We ran GGA-PBE on cubic CaHfIrZn(1 1 0) (F$\bar{4}$3m, #216) (4.7 Å thin film) (remark: doubtful: it includes the strain energy of another functional's geometry) and found that its surface energy γ is 0.9 J m⁻².
We ran revPBE on monoclinic GePtRuSi(1 0 0) (P2$_{1}$, #4) (9.6 Å thin film) (remark: doubtful: it includes the strain energy of another functional's geometry) and found that its surface energy γ is 0.7 J m⁻².
When orthorhombic As$_{2}$GaIn$_{2}$Sb(1 0 0) (Imm2, #44) (8.6 Å thin film) is calculated with GGA-PBEsol, the surface energy γ is 0.5 J m⁻².
When the (010) surface of WSiC2 (Pmn21) (19.9 Å film) is calculated with MACE-MPA-0 (machine-learned potential), the surface energy γ is 3.1 J m⁻².
When tetragonal O$_{4}$TiV(1 0 0) (P$\bar{4}$2$_{1}$m, #113) (6.8 Å thin film) is calculated with r²SCAN (remark: doubtful: it includes the strain energy of another functional's geometry), the surface energy γ is 0.8 J m⁻².
We ran PET-OMAD-S (machine-learned potential) on zinc-blende MgSe(1 1 0) (16.8 Å thin film) and found that its surface energy γ is 0.5 J m⁻².
We ran GGA-PBE on cubic Ag$_{2}$GeLi(1 1 0) (Fm$\bar{3}$m, #225) (6.8 Å thin film) and found that its surface energy γ is 0.7 J m⁻².
When anatase-type O$_{2}$Sn(0 0 1) (10.4 Å thin film) is calculated with LAK (remark: doubtful: it includes the strain energy of another functional's geometry), the surface energy γ is 1.7 J m⁻².
When orthorhombic CsI$_{3}$(0 0 1) (Pnma, #62) (10.5 Å thin film) is calculated with r²SCAN, the surface energy γ is 0.1 J m⁻².
We ran GGA-PBEsol on β-NOTa(0 1 0) (7.5 Å thin film) and found that its surface energy γ is 3.3 J m⁻².
We ran non-SCC DFTB (tight binding) on trigonal C$_{2}$Si(11$\bar{2}$0) (P3m1, #156) (8.8 Å thin film) and found that its surface energy γ is 2.0 J m⁻².
We ran GGA-PBEsol on the (010) surface of MoSi2C3 (Imm2) (9.6 Å film) and found that its surface energy γ is 1.7 J m⁻².